Calculated properties

At the HSE06 hybrid DFT level, Sc4TiO8 [C2/m] (+1.5% biaxial strain in the (010) plane, other dimensions held) shows a theoretical band gap of 4.47 eV.
According to r2SCAN0, Na2SiSeO6 [R3] (+0.75% biaxial strain in the (11-20) plane) has a theoretical minimum direct band gap of 6.710 eV, a strain-induced change in total energy of 0.863 meV atom⁻¹ and a mean in-plane stress σ_∥ (positive = tensile) of 1.771 GPa.
At the r2SCAN+rVV10 level, trigonal ReZrSe3Te [#156] (under 4 GPa pressure) shows a volume per atom of 22.3 Å³ per atom.
At the rVV10 level, orthorhombic LaBrI2 [#63] (+3% (010) biaxial strain) shows a lowest q = 0 optical phonon frequency ν_opt (minus sign if imaginary) of 46.25 cm-1.